Simulation summary

formula & space group & method & average vacancy-set energy [eV] \\
\hline
Zr3Ge & I-4 & DFT-r2SCAN & 2.44 \\
Heusler Co2GeMn & - & DFT-r2SCAN & 1.24 \\
CaCu6Ge2 & P4/mmm & DFT-r2SCAN & 1.07 \\
NiAs-type PtSn & P63/mmc & DFT-PBEsol & 1.47 \\
MnNi7 & Fm-3m & DFT-r2SCAN & 1.70 \\
Ir2Ni3 & R-3m & DFT-r2SCAN & 1.71 \\
AlCa2Rh2 & Immm & DFT-r2SCAN & 1.76 \\
AlFe8Ta2Ti & P3m1 & DFT-r2SCAN & 1.77 \\